formula, case, method, remark, nearest Rh neighbour distance from the Al solute [Å], nearest N neighbour distance from the Al solute [Å], closest Al-Al separation at the solute atom [Å], Bader charge of the Al solute [e], V_Voronoi of the Al solute [Å³]
Al at the coincidence-site interface formed by Rh(111) and wurtzite-type AlN(000-1) with N termination, "energetically preferred site, 0.75 nm² of interface per solute atom, 4:3 surface cells matched at 30°, mismatch strain of -0.1% and -0.1% taken up by AlN", r2SCAN, "an idealized interface, with no sites tried inside the AlN", 2.47, 2.85, 3.28, 2.12, 13.6